DFT results

| Formula | System | Method | Remark | Result |
|---|---|---|---|---|
| free-standing (101) slab of tetragonal (P42/nmc) HfO₂ with 5 cation layers | planes indexed using lattice constants 3.6, 3.6, 5.2 Å, surface oxygen replaced by NH, 4 on each face of the 45 Å² cell | r²SCAN+rVV10 | not checked against measurements; it may have no barrier to the lower form; only metastable | average metal–NH bond length of surface μ_3-NH 2.29 Å; mean QTAIM charge of surface NH with 3 nearest-neighbour cations -1.25 e; average surface M–O_4c bond length 2.19 Å; average Bader charge of 4-fold coordinated surface O -1.34 e |
| a free-standing (01-11) film of 6 cation layers cut from hexagonal (P-3m1) La2O3 | indexed on a 3.9 × 3.9 × 6.1 Å cell, 2×1 cell, with 3 × (O replaced by NH) on each face per 55 Å² cell | r²SCAN+rVV10 | not checked against measurements | average metal–NH bond length of surface μ_3-NH 2.47 Å; mean QTAIM charge of surface NH with 3 nearest-neighbour cations -1.30 e; average metal–NH bond length of surface μ_5-NH 2.74 Å; mean QTAIM charge of surface NH with 5 nearest-neighbour cations -1.37 e; average surface M–O_3c bond length 2.32 Å; average Bader charge of 3-fold coordinated surface O -1.36 e |
| β-Ga₂O₃ film (C2/m phase, (2̄01) orientation, free-standing, 6 cation layers) | indexed on a 12.2 × 3.0 × 5.8 Å cell, 2×1 cell, with 2 × (O replaced by NH) on each face per 45 Å² cell | r²SCAN+rVV10 | not checked against measurements | average metal–NH bond length of surface μ_3-NH 1.93 Å; mean QTAIM charge of surface NH with 3 nearest-neighbour cations -1.05 e; average surface M–O_3c bond length 1.89 Å; average Bader charge of 3-fold coordinated surface O -1.28 e; average surface M–O_4c bond length 2.04 Å; average Bader charge of 4-fold coordinated surface O -1.31 e |